DFT results

Formula, Case, Method, Remark, Result
"amorphous Si3N4, surface groups: 4.3 NH2/nm² + 4.3 NH/nm²", "full inhibitor layer of pyrrole (bound by pyrrole → C4H4N* + H*, opening a bond of the surface), 1.16 nm² cell, 1.7 molecules per nm²", r2SCAN+rVV10, one more molecule would fit; one patch of a glass that a learned potential made; sensitive to the site; the slab has a lower form; this layer may not form, highest occupied level of the slab (relative to vacuum) -5.11 eV; lowest unoccupied level of the slab (relative to vacuum) -0.96 eV
"Si(100)-(2×1), with one Cl on each dimer atom", "inhibitor layer of aniline (bound by aniline + Cl* → C6H6N* + HCl), 1.18 nm² cell, 0.8 molecules per nm²", r2SCAN+rVV10, this layer may not form, highest occupied level of the slab (relative to vacuum) -5.53 eV; lowest unoccupied level of the slab (relative to vacuum) -4.42 eV
(100)-oriented Si0.5Ge0.5 with a 2×1 surface whose dimer atoms each carry one Cl, "etch step (*Ge)2SiCl2 + HCl(g) → (*Ge)SiCl3 + *GeH (HCl breaking the Si-Ge back bond; once the site has reacted with 1 HCl), at the Si that starts bonded to Cl at 2.05, Cl at 2.07, Ge at 2.40 and Ge at 2.41 Å, whose 2.41 Å bond breaks, 1.22 nm² cell", r2SCAN+rVV10, "includes the strain of a crowded layer; its k-points omit Γ, so the gap may be too wide; one random arrangement of the alloy", "highest occupied level of the slab (before the step, relative to vacuum) -6.29 eV; lowest unoccupied level of the slab (before the step, relative to vacuum) -4.81 eV"
"hydroxylated anatase TiO2(001), with 4.7 terminal OH per nm², after replacing 4.7 OH per nm² by F", 1.28 nm² cell, HSE06//r2SCAN+rVV10, -, highest occupied level of the slab (relative to vacuum) -9.76 eV; lowest unoccupied level of the slab (relative to vacuum) -5.78 eV
α-cristobalite SiO2(101) with 4.9 single silanols per nm², "reaction O-SiH2(NEt2)* + H → O-SiH2(NEtCHMe)* + H2 (hydrogen abstraction by a radical; following O-H* + SiH2(NEt2)2 → O-SiH2(NEt2)* + HNEt2; the grafted Si is bonded to one O of the surface), 1.63 nm² cell", r2SCAN+rVV10, -, "highest occupied level of the slab (before the step, relative to vacuum) -6.23 eV; lowest unoccupied level of the slab (before the step, relative to vacuum) -1.05 eV; change in the cell's outward dipole (at the transition state, from the surface before the step) -0.24 e Å"
clean (11-20) AlN, "reaction GaCH3(g) → GaCH3* (adsorption of a growth species), 1.07 nm² cell", r2SCAN+rVV10, "its k-points omit Γ, so the gap may be too wide", "highest occupied level of the slab (before adsorption, relative to vacuum) -6.06 eV; lowest unoccupied level of the slab (before adsorption, relative to vacuum) -2.03 eV; highest occupied level of the slab (with the molecule adsorbed, relative to vacuum) -5.38 eV; lowest unoccupied level of the slab (with the molecule adsorbed, relative to vacuum) -2.27 eV"
"germanium (100) surface, initially bare with p(2×2) buckled dimers, with 9.4 × 10¹⁴ H atoms/cm² adsorbed", 1.28 nm² cell, HSE06//r2SCAN+rVV10, "a rebuilt layer, which a real surface needn't reach; r2SCAN+rVV10 missed its lab check on level shifts", highest occupied level of the slab (relative to vacuum) -5.10 eV; lowest unoccupied level of the slab (relative to vacuum) -3.16 eV
a-Ta2O5 (4.7 OH/nm²), "full inhibitor layer of 3-hexyne (bound by hexyne + H* → C6H11*), 1.27 nm² cell, 3.1 molecules per nm²", r2SCAN+rVV10, one patch of a glass that a learned potential made; the slab has a lower form; this layer may not form, highest occupied level of the slab (relative to vacuum) -4.74 eV; lowest unoccupied level of the slab (relative to vacuum) -2.55 eV
clean MgO(100), "etch step *OH + *OH → *O + H2O(g) (H2O forming from OH and a neighbouring OH; once the site has reacted with 2 HF), 1.41 nm² cell", r2SCAN+rVV10, the initial surface may have a lower form, "highest occupied level of the slab (before the step, relative to vacuum) -6.49 eV; lowest unoccupied level of the slab (before the step, relative to vacuum) -2.31 eV"
hydroxylated m-ZrO2(-111) (4.5 bridging OH/nm²) after adsorption of 0.8 HF/nm², 1.33 nm² cell, r2SCAN+rVV10, "a rebuilt layer, which a real surface needn't reach", highest occupied level of the slab (relative to vacuum) -6.59 eV; lowest unoccupied level of the slab (relative to vacuum) -2.22 eV
unpassivated a-Al2O3 slab without adsorbates, "inhibitor layer of aniline (bound by aniline → C6H6N* + H*), 1.11 nm² cell, 0.9 molecules per nm²", r2SCAN+rVV10, one patch of a glass that a learned potential made, highest occupied level of the slab (relative to vacuum) -5.04 eV; lowest unoccupied level of the slab (relative to vacuum) -2.82 eV
a-HfO2 (6.7 OH/nm²), "full inhibitor layer of bis(dimethylamino)dimethylsilane (bound by SiMe2(NMe2)2 + H* → SiC4H12N* + C2H7N), 1.19 nm² cell, 1.7 molecules per nm²", r2SCAN+rVV10, one patch of a glass that a learned potential made; sensitive to the site; the full layer is bonded otherwise than a lone molecule, highest occupied level of the slab (relative to vacuum) -5.40 eV; lowest unoccupied level of the slab (relative to vacuum) -1.07 eV